Simulation summary

Calculations on monoclinic La₂Lu₂N₃F₃ (space group Pm, #6) with mBJ yield a direction-averaged hole mass m_h (harmonic mean) of 1.316 m₀.